Relaxed structures from a DFT study of Ni on Si's site at the C core of the Frank partial of vacancy type in SiC (P63mc)

They can include metastable forms and reference structures, such as a clean host or a free molecule. Learned potentials proposed many of the starting structures, and made any amorphous part.

The defect in the dipole's cell (C360NiSi359, charge -2, net moment 2 μB), relaxed in r2SCAN:
720
Lattice="15.9459 -19.0004 0.0069 16.0182 19.0004 0.1043 0 0 12.3107" pbc="T T T"
Si 19.473 -8.428 0.046
C 14.196 -6.49 0.045
C 19.48 -6.541 0.066
Si 15.981 -5.928 0.062
Si 21.236 -5.859 0.07
C 16.028 -4.058 0.094
C 21.251 -3.996 0.087
C 10.713 -3.726 0.058
Si 17.792 -3.434 0.098
Si 12.545 -3.34 0.093
C 17.866 -1.563 0.131
Si 16.126 -0.934 0.143
Si 21.352 -0.905 0.129
C 8.98 2.877 0.114
C 14.286 3.409 0.148
C 19.486 3.419 0.135
Si 10.72 3.748 0.144
Si 21.249 3.977 0.126
Si 16.026 4.055 0.137
C 10.687 5.61 0.109
Si 7.112 5.762 0.064
C 21.275 5.843 0.099
C 16.007 5.929 0.113
Si 12.453 6.376 0.11
Si 17.769 6.567 0.106
C 7.126 7.671 0.06
C 12.468 8.256 0.092
C 17.767 8.46 0.086
Si 10.66 8.688 0.083
Si 15.991 9.077 0.087
C 10.664 10.569 0.065
C 12.68 -1.512 0.172
Si 10.964 -0.871 0.215
C 16.109 0.93 0.169
C 21.253 0.918 0.236
Si 14.374 1.549 0.188
Si 19.528 1.547 0.181
C 11.001 0.918 0.274
Si 9.159 1.028 0.362
Ni 6.491 0.296 1.2
C 8.002 -3.357 1.401
Si 4.475 -2.282 1.433
C 4.471 -0.391 1.405
Si 0.799 0.321 1.443
C 25.277 0.462 1.431
C 16.788 -16.752 1.482
C 18.621 -14.192 1.526
C 13.237 -14.039 1.509
Si 15.035 -13.49 1.52
Si 20.409 -13.499 1.549
C 15.045 -11.57 1.545
C 9.731 -11.105 1.522
Si 13.288 -10.826 1.539
C 7.945 -8.399 1.503
Si 11.515 -8.155 1.539
C 6.164 -5.689 1.48
Si 7.971 -5.245 1.46
C 2.633 -2.915 1.457
Si 27.19 0.526 1.523
C 6.356 2.476 1.506
Si 2.677 2.878 1.482
C 20.4 -11.568 1.574
Si 18.608 -10.989 1.563
C 18.597 -9.088 1.579
C 13.268 -8.933 1.554
C 23.925 -8.738 1.601
Si 16.829 -8.454 1.575
Si 22.118 -8.298 1.594
C 16.843 -6.565 1.598
C 22.117 -6.431 1.607
C 11.522 -6.274 1.554
Si 18.609 -5.932 1.607
Si 13.338 -5.835 1.586
Si 23.866 -5.703 1.602
C 18.644 -4.061 1.632
C 13.396 -3.986 1.627
C 23.842 -3.886 1.601
Si 15.179 -3.417 1.637
Si 20.395 -3.399 1.632
Si 9.811 -3.039 1.596
Si 25.493 -2.964 1.598
C 29.112 -2.933 1.58
Si 24.224 -1.086 1.562
C 30.899 -0.307 1.558
C 27.372 2.519 1.579
Si 29.191 3.022 1.589
Si 8.006 3.348 1.624
Si 23.879 3.787 1.586
C 8.042 5.258 1.614
C 23.933 5.639 1.598
C 18.638 5.928 1.647
Si 25.755 5.995 1.61
Si 9.773 6.112 1.639
Si 15.122 6.535 1.648
Si 20.416 6.499 1.636
C 9.8 7.994 1.624
Si 7.982 8.384 1.603
C 15.122 8.422 1.629
C 20.416 8.383 1.619
Si 23.993 8.713 1.612
Si 13.328 8.943 1.627
Si 18.656 9.073 1.622
C 13.319 10.843 1.608
C 18.642 10.971 1.606
Si 11.511 11.305 1.603
Si 22.201 11.406 1.603
Si 16.859 11.632 1.605
C 11.496 13.219 1.593
C 16.842 13.55 1.589
Si 13.219 14.092 1.588
Si 18.641 14.174 1.582
Si 14.977 16.756 1.568
C 15.267 -1.553 1.68
C 20.484 -1.542 1.663
Si 13.538 -0.916 1.705
Si 18.726 -0.934 1.672
C 13.544 0.926 1.734
C 18.678 0.928 1.713
Si 16.946 1.561 1.705
C 11.67 3.322 1.692
C 16.889 3.438 1.678
C 22.092 3.353 1.668
Si 13.401 3.989 1.682
Si 18.639 4.051 1.671
C 13.368 5.842 1.653
C 9.916 -1.201 1.766
Si 11.8 1.506 1.782
Si 22.176 1.497 1.805
C 8.683 -0.147 2.054
C 7.337 -0.65 2.624
Si 7.192 -2.569 2.907
Si 3.574 0.298 2.916
Si 24.468 1.265 2.93
C 14.046 -16.693 3.02
Si 15.879 -16.101 3.025
Si 8.847 -7.863 3.042
C 8.835 -5.968 3.021
Si 5.313 -4.956 3.012
C 5.352 -3.023 2.979
C 1.711 -0.325 2.978
C 3.593 2.245 3.011
Si 5.411 2.955 3.013
C 15.917 -14.171 3.055
Si 17.717 -13.554 3.068
Si 12.384 -13.302 3.052
C 17.719 -11.631 3.096
C 12.386 -11.387 3.073
Si 15.944 -10.969 3.089
Si 21.262 -10.874 3.123
Si 10.638 -10.577 3.063
C 15.936 -9.072 3.107
C 21.252 -8.986 3.129
C 10.602 -8.686 3.072
Si 14.179 -8.368 3.1
Si 19.472 -8.428 3.124
Si 24.799 -8.033 3.141
C 14.196 -6.49 3.123
C 19.48 -6.541 3.144
C 24.801 -6.163 3.14
Si 15.981 -5.928 3.139
Si 21.236 -5.859 3.148
Si 10.66 -5.583 3.092
Si 26.521 -5.258 3.139
C 10.709 -3.719 3.137
Si 22.99 -3.308 3.14
C 26.492 -3.331 3.135
Si 28.161 -2.327 3.116
C 23.151 -1.417 3.124
C 28.071 -0.272 3.077
Si 29.965 0.352 3.097
C 24.703 3.093 3.109
Si 26.544 3.317 3.125
C 5.372 4.92 3.097
C 26.605 5.244 3.146
Si 7.113 5.764 3.14
Si 23.075 6.318 3.145
C 7.126 7.672 3.142
C 23.076 8.195 3.149
C 10.664 10.569 3.144
C 21.303 10.836 3.145
C 15.974 10.979 3.148
Si 14.175 11.554 3.144
Si 19.539 11.581 3.142
C 14.148 13.494 3.129
C 19.528 13.498 3.125
Si 15.931 14.188 3.124
C 15.905 16.114 3.109
Si 17.734 16.751 3.092
C 16.028 -4.058 3.171
C 21.251 -3.995 3.164
Si 17.792 -3.434 3.175
Si 12.543 -3.341 3.169
C 17.865 -1.563 3.208
C 12.671 -1.513 3.241
Si 16.125 -0.934 3.218
Si 21.352 -0.905 3.206
C 16.108 0.93 3.244
C 8.981 2.876 3.182
C 14.286 3.409 3.224
C 19.486 3.419 3.212
Si 10.721 3.749 3.217
Si 21.249 3.977 3.204
Si 16.026 4.055 3.214
C 10.687 5.611 3.185
C 21.275 5.843 3.176
C 16.006 5.929 3.19
Si 12.454 6.376 3.188
Si 17.769 6.567 3.183
C 12.468 8.256 3.17
C 17.767 8.46 3.164
Si 10.66 8.688 3.161
Si 21.321 8.947 3.155
Si 15.991 9.077 3.165
Si 10.953 -0.877 3.285
C 11.007 0.91 3.34
C 21.253 0.918 3.313
Si 14.372 1.549 3.261
Si 19.528 1.547 3.258
Si 9.185 1.032 3.451
Si 6.319 0.237 4.254
C 4.482 -0.36 4.44
Si 7.973 -5.247 4.545
C 8.005 -3.354 4.493
C 2.631 -2.906 4.531
Si 4.462 -2.309 4.5
Si 0.79 0.321 4.518
C 25.276 0.462 4.509
C 16.786 -16.752 4.56
C 18.619 -14.194 4.605
C 13.237 -14.039 4.587
Si 15.034 -13.491 4.597
Si 20.403 -13.496 4.631
C 15.044 -11.57 4.623
C 9.731 -11.105 4.599
Si 18.606 -10.988 4.642
Si 13.288 -10.826 4.616
C 13.267 -8.933 4.632
C 7.945 -8.398 4.581
Si 11.515 -8.154 4.616
C 11.522 -6.273 4.632
C 6.166 -5.688 4.558
Si 24.223 -1.086 4.64
C 30.895 -0.307 4.638
Si 27.189 0.526 4.601
C 6.341 2.304 4.551
Si 2.672 2.878 4.551
Si 14.975 16.755 4.645
C 20.398 -11.568 4.658
C 18.597 -9.088 4.658
C 23.925 -8.739 4.679
Si 16.829 -8.454 4.653
Si 22.119 -8.298 4.672
C 16.843 -6.565 4.675
C 22.118 -6.431 4.685
Si 18.609 -5.932 4.685
Si 13.339 -5.835 4.663
Si 23.866 -5.704 4.68
C 18.644 -4.061 4.709
C 13.396 -3.985 4.703
C 23.842 -3.886 4.679
Si 15.179 -3.418 4.714
Si 20.395 -3.399 4.709
Si 9.815 -3.024 4.681
Si 25.492 -2.964 4.676
C 29.112 -2.934 4.658
C 20.484 -1.542 4.741
Si 18.727 -0.934 4.749
C 27.371 2.519 4.657
Si 29.19 3.022 4.667
Si 8.028 3.311 4.698
C 22.091 3.353 4.746
Si 23.879 3.787 4.664
Si 18.638 4.051 4.748
C 8.028 5.227 4.691
C 23.933 5.639 4.675
C 13.368 5.84 4.731
C 18.638 5.928 4.725
Si 25.754 5.994 4.688
Si 9.773 6.101 4.716
Si 15.122 6.535 4.726
Si 20.416 6.499 4.714
C 9.797 7.987 4.702
Si 7.981 8.383 4.682
C 15.122 8.422 4.707
C 20.416 8.383 4.698
Si 23.993 8.713 4.69
Si 13.328 8.943 4.705
Si 18.656 9.072 4.7
C 13.319 10.843 4.686
C 18.642 10.971 4.685
Si 11.511 11.305 4.681
Si 22.202 11.405 4.682
Si 16.859 11.632 4.683
C 11.496 13.219 4.671
C 16.843 13.553 4.666
Si 13.219 14.092 4.666
Si 18.642 14.172 4.658
C 15.266 -1.553 4.754
Si 13.536 -0.917 4.779
C 13.547 0.925 4.807
C 18.677 0.928 4.79
Si 16.946 1.561 4.781
C 11.67 3.319 4.766
C 16.888 3.438 4.755
Si 13.401 3.988 4.758
C 9.94 -1.187 4.861
Si 11.804 1.502 4.856
Si 22.175 1.497 4.883
C 8.758 -0.073 5.108
C 7.283 -0.563 5.637
Si 7.183 -2.516 5.971
C 1.72 -0.326 6.049
Si 3.567 0.304 6.007
Si 24.467 1.265 6.008
C 14.046 -16.693 6.098
Si 15.878 -16.101 6.103
C 15.916 -14.172 6.133
Si 17.715 -13.556 6.146
Si 12.384 -13.302 6.13
Si 10.637 -10.577 6.141
C 10.602 -8.686 6.149
Si 8.848 -7.862 6.121
C 8.837 -5.966 6.1
Si 5.317 -4.952 6.089
C 5.349 -3.008 6.052
C 3.587 2.239 6.087
Si 5.403 2.913 6.102
C 17.717 -11.633 6.174
C 12.386 -11.387 6.151
Si 15.944 -10.97 6.167
Si 21.263 -10.876 6.201
C 15.936 -9.073 6.185
C 21.253 -8.988 6.207
Si 14.179 -8.368 6.177
Si 19.473 -8.429 6.202
Si 24.799 -8.034 6.219
C 14.197 -6.49 6.199
C 19.48 -6.542 6.221
C 24.801 -6.164 6.218
Si 15.982 -5.928 6.216
Si 21.236 -5.859 6.226
Si 10.662 -5.58 6.17
Si 26.522 -5.258 6.217
C 16.029 -4.058 6.247
C 21.251 -3.995 6.242
C 10.712 -3.716 6.214
Si 12.548 -3.34 6.247
Si 22.99 -3.308 6.218
C 26.492 -3.331 6.213
Si 28.161 -2.327 6.194
C 23.151 -1.417 6.202
C 28.071 -0.272 6.156
Si 29.964 0.353 6.176
C 24.703 3.093 6.187
Si 26.544 3.317 6.203
C 5.381 4.882 6.159
C 26.605 5.244 6.224
Si 7.115 5.751 6.218
Si 23.075 6.318 6.222
C 7.126 7.661 6.218
C 23.075 8.195 6.227
C 12.467 8.254 6.247
C 17.767 8.46 6.242
Si 10.659 8.685 6.239
Si 21.321 8.948 6.233
Si 15.991 9.077 6.242
C 10.664 10.567 6.221
C 21.304 10.838 6.223
C 15.975 10.98 6.225
Si 14.175 11.554 6.222
Si 19.54 11.583 6.22
C 14.149 13.494 6.207
C 19.531 13.502 6.202
Si 15.932 14.189 6.202
C 15.907 16.116 6.186
Si 17.733 16.75 6.173
Si 17.793 -3.434 6.252
C 17.866 -1.563 6.284
C 12.686 -1.514 6.323
Si 16.126 -0.934 6.294
Si 21.352 -0.905 6.284
C 16.109 0.93 6.32
Si 14.374 1.548 6.337
Si 19.526 1.547 6.336
C 8.983 2.866 6.266
C 14.285 3.409 6.301
C 19.486 3.419 6.29
Si 10.726 3.745 6.296
Si 21.249 3.976 6.282
Si 16.026 4.054 6.291
C 10.686 5.606 6.263
C 21.274 5.842 6.254
C 16.007 5.928 6.268
Si 12.454 6.375 6.266
Si 17.769 6.567 6.261
Si 10.974 -0.873 6.37
C 11.035 0.916 6.427
C 21.251 0.918 6.391
Si 9.216 1.023 6.535
Si 6.344 0.232 7.372
C 4.491 -0.358 7.516
C 16.788 -16.753 7.638
C 6.168 -5.681 7.635
Si 7.974 -5.231 7.618
C 8.002 -3.325 7.559
C 2.633 -2.904 7.61
Si 4.464 -2.307 7.584
Si 0.797 0.322 7.6
C 25.276 0.462 7.587
C 6.346 2.292 7.635
Si 2.67 2.876 7.636
C 18.62 -14.198 7.682
C 13.236 -14.039 7.665
Si 15.034 -13.491 7.676
Si 20.408 -13.515 7.706
C 15.043 -11.57 7.701
C 20.401 -11.581 7.73
C 9.731 -11.105 7.677
Si 18.608 -10.994 7.718
Si 13.287 -10.826 7.694
C 18.599 -9.092 7.735
C 13.268 -8.933 7.709
Si 16.83 -8.455 7.73
C 7.944 -8.399 7.658
Si 22.119 -8.298 7.75
Si 11.516 -8.155 7.693
C 11.524 -6.273 7.707
Si 13.341 -5.835 7.74
C 29.113 -2.933 7.736
Si 24.223 -1.086 7.717
C 30.901 -0.307 7.715
Si 27.189 0.526 7.68
C 27.372 2.519 7.735
Si 29.19 3.022 7.745
Si 23.879 3.787 7.742
C 11.497 13.219 7.749
C 16.844 13.554 7.744
Si 13.219 14.092 7.744
Si 18.643 14.173 7.738
Si 14.977 16.756 7.724
C 23.926 -8.742 7.756
C 16.844 -6.565 7.753
C 22.118 -6.431 7.762
Si 18.61 -5.932 7.763
Si 23.866 -5.703 7.757
C 18.644 -4.061 7.787
C 13.4 -3.987 7.78
C 23.842 -3.886 7.757
Si 15.182 -3.418 7.791
Si 20.395 -3.399 7.787
Si 9.819 -3.019 7.757
Si 25.492 -2.964 7.753
C 15.275 -1.554 7.832
C 20.484 -1.542 7.818
Si 18.726 -0.934 7.827
Si 8.032 3.307 7.782
C 11.673 3.321 7.847
C 16.887 3.437 7.833
C 22.091 3.353 7.823
Si 13.403 3.989 7.837
Si 18.638 4.05 7.826
C 8.028 5.221 7.77
C 23.933 5.639 7.753
C 13.368 5.841 7.809
C 18.638 5.928 7.803
Si 25.754 5.994 7.765
Si 9.774 6.098 7.795
Si 15.123 6.535 7.804
Si 20.416 6.499 7.791
C 9.796 7.984 7.779
Si 7.981 8.379 7.759
C 15.122 8.422 7.785
C 20.416 8.384 7.775
Si 23.993 8.712 7.767
Si 13.328 8.943 7.783
Si 18.656 9.073 7.778
C 13.319 10.843 7.764
C 18.642 10.972 7.763
Si 11.511 11.304 7.758
Si 22.203 11.409 7.759
Si 16.86 11.633 7.761
C 9.954 -1.186 7.939
Si 13.549 -0.917 7.858
C 13.56 0.925 7.889
C 18.676 0.928 7.868
Si 11.821 1.506 7.94
Si 16.944 1.56 7.859
Si 22.175 1.497 7.96
C 8.765 -0.083 8.181
C 7.296 -0.568 8.727
C 5.354 -3.005 9.132
Si 7.19 -2.51 9.063
C 1.728 -0.325 9.129
Si 3.579 0.305 9.101
Si 24.467 1.265 9.086
C 14.047 -16.693 9.176
Si 15.88 -16.101 9.184
C 15.917 -14.173 9.21
Si 17.716 -13.557 9.225
Si 12.384 -13.302 9.208
C 12.386 -11.387 9.229
Si 15.944 -10.97 9.244
Si 10.638 -10.577 9.218
C 10.603 -8.686 9.226
Si 8.848 -7.861 9.195
C 8.839 -5.967 9.17
Si 10.664 -5.582 9.244
Si 5.319 -4.948 9.169
C 28.073 -0.271 9.233
C 3.592 2.238 9.168
Si 5.409 2.908 9.195
C 5.383 4.88 9.237
C 17.718 -11.634 9.25
Si 21.263 -10.876 9.275
C 15.937 -9.073 9.263
C 21.253 -8.988 9.282
Si 14.179 -8.368 9.255
Si 19.474 -8.429 9.279
Si 24.799 -8.034 9.296
C 14.197 -6.49 9.278
C 19.48 -6.542 9.299
C 24.801 -6.164 9.295
Si 15.981 -5.928 9.295
Si 21.236 -5.859 9.303
Si 26.522 -5.257 9.294
C 16.029 -4.058 9.326
C 21.251 -3.995 9.32
C 10.718 -3.721 9.286
Si 17.793 -3.434 9.331
Si 12.552 -3.341 9.323
Si 22.99 -3.308 9.295
C 26.492 -3.331 9.29
Si 28.162 -2.327 9.272
C 23.151 -1.417 9.279
Si 29.967 0.353 9.254
C 8.984 2.864 9.348
C 24.703 3.093 9.264
Si 26.544 3.317 9.281
C 26.605 5.244 9.302
C 10.686 5.606 9.342
Si 7.115 5.751 9.297
C 21.274 5.842 9.332
C 16.007 5.929 9.346
Si 23.075 6.318 9.3
Si 12.454 6.375 9.344
Si 17.769 6.567 9.339
C 7.126 7.661 9.295
C 23.075 8.195 9.304
C 12.467 8.255 9.325
C 17.767 8.461 9.32
Si 10.659 8.685 9.316
Si 21.321 8.948 9.311
Si 15.991 9.078 9.32
C 10.664 10.567 9.298
C 21.304 10.839 9.3
C 15.975 10.981 9.303
Si 14.176 11.555 9.3
Si 19.541 11.585 9.298
C 14.15 13.495 9.284
C 19.533 13.504 9.28
Si 15.933 14.19 9.281
C 15.909 16.117 9.264
Si 17.737 16.751 9.255
C 17.866 -1.563 9.363
C 12.699 -1.516 9.398
Si 10.992 -0.875 9.444
Si 16.126 -0.935 9.375
Si 21.351 -0.905 9.362
C 16.11 0.93 9.402
Si 14.376 1.548 9.421
Si 19.526 1.547 9.413
C 14.286 3.409 9.381
C 19.486 3.419 9.368
Si 10.726 3.745 9.376
Si 21.249 3.976 9.359
Si 16.026 4.054 9.37
C 11.043 0.915 9.503
C 21.251 0.918 9.468
Si 9.225 1.02 9.609
Si 6.354 0.226 10.515
C 8.016 -3.356 10.632
C 4.504 -0.358 10.608
C 16.792 -16.753 10.717
C 13.237 -14.039 10.742
C 7.946 -8.398 10.734
C 6.169 -5.684 10.713
Si 7.978 -5.241 10.691
C 2.636 -2.902 10.689
Si 4.472 -2.304 10.67
Si 0.804 0.322 10.683
C 25.277 0.461 10.664
C 6.351 2.302 10.729
Si 2.679 2.874 10.724
C 18.621 -14.196 10.759
Si 15.035 -13.491 10.753
Si 20.406 -13.502 10.783
C 15.044 -11.57 10.778
C 20.398 -11.57 10.801
C 9.731 -11.105 10.754
Si 18.607 -10.989 10.794
Si 13.288 -10.826 10.771
C 18.597 -9.089 10.812
C 13.268 -8.933 10.787
C 23.926 -8.739 10.833
Si 16.829 -8.454 10.808
Si 22.119 -8.298 10.827
Si 11.515 -8.155 10.771
C 16.843 -6.565 10.831
C 22.118 -6.431 10.839
C 11.523 -6.274 10.785
Si 18.609 -5.932 10.84
Si 13.339 -5.835 10.819
Si 23.866 -5.704 10.834
C 23.842 -3.886 10.834
Si 9.825 -3.034 10.828
Si 25.492 -2.964 10.831
C 29.113 -2.933 10.813
Si 24.223 -1.086 10.795
C 30.903 -0.306 10.792
Si 27.19 0.526 10.757
C 27.372 2.519 10.812
Si 29.191 3.022 10.823
Si 23.879 3.787 10.819
C 8.028 5.227 10.848
C 23.933 5.639 10.831
Si 25.754 5.995 10.843
Si 7.981 8.382 10.836
Si 23.993 8.713 10.844
C 13.319 10.843 10.841
C 18.643 10.972 10.84
Si 11.511 11.305 10.835
Si 22.203 11.409 10.837
Si 16.86 11.633 10.838
C 11.497 13.219 10.826
C 16.845 13.555 10.822
Si 13.22 14.093 10.821
Si 18.645 14.176 10.817
Si 14.978 16.757 10.803
C 18.644 -4.061 10.865
C 13.398 -3.985 10.861
Si 15.18 -3.418 10.871
Si 20.395 -3.399 10.865
C 15.271 -1.554 10.914
C 20.484 -1.542 10.897
Si 13.542 -0.918 10.941
Si 18.726 -0.934 10.906
C 18.678 0.928 10.947
Si 16.946 1.56 10.939
Si 8.027 3.312 10.864
C 11.671 3.321 10.927
C 16.888 3.438 10.911
C 22.091 3.353 10.901
Si 13.402 3.989 10.916
Si 18.638 4.051 10.904
C 13.368 5.841 10.886
C 18.638 5.928 10.88
Si 9.773 6.1 10.874
Si 15.123 6.535 10.882
Si 20.416 6.499 10.869
C 9.797 7.986 10.857
C 15.122 8.422 10.862
C 20.416 8.384 10.852
Si 13.328 8.943 10.86
Si 18.656 9.074 10.855
C 9.983 -1.204 11
C 13.551 0.925 10.972
Si 11.809 1.505 11.025
Si 22.176 1.497 11.037
C 8.785 -0.151 11.245
C 7.386 -0.675 11.718
Si 7.193 -2.512 12.119
Si 5.318 -4.944 12.246
C 5.357 -3.008 12.21
C 1.731 -0.324 12.208
Si 3.617 0.301 12.21
Si 24.468 1.265 12.163
C 14.047 -16.692 12.252
Si 15.881 -16.101 12.26
C 15.918 -14.172 12.288
Si 17.718 -13.555 12.302
Si 12.384 -13.302 12.285
C 17.719 -11.632 12.327
C 12.386 -11.387 12.306
Si 15.945 -10.969 12.322
Si 10.638 -10.577 12.296
C 15.936 -9.072 12.34
C 10.603 -8.686 12.304
Si 14.179 -8.368 12.332
Si 8.848 -7.863 12.274
C 8.837 -5.97 12.251
Si 10.662 -5.586 12.324
Si 28.162 -2.327 12.349
C 28.072 -0.271 12.31
Si 29.967 0.353 12.33
C 3.603 2.244 12.253
Si 5.424 2.93 12.299
C 24.703 3.093 12.342
C 5.374 4.914 12.303
C 15.909 16.116 12.342
Si 17.741 16.753 12.336
Si 21.262 -10.874 12.352
C 21.252 -8.986 12.36
Si 24.799 -8.033 12.374
C 24.801 -6.163 12.373
Si 26.521 -5.258 12.371
Si 22.99 -3.308 12.373
C 26.492 -3.331 12.367
C 23.151 -1.417 12.357
Si 26.544 3.317 12.358
C 26.605 5.245 12.379
Si 23.075 6.318 12.378
C 23.076 8.195 12.382
Si 21.321 8.948 12.388
C 21.304 10.837 12.377
C 15.975 10.979 12.38
Si 14.176 11.555 12.377
Si 19.541 11.585 12.376
C 14.149 13.495 12.362
C 19.532 13.502 12.358
Si 15.933 14.19 12.359
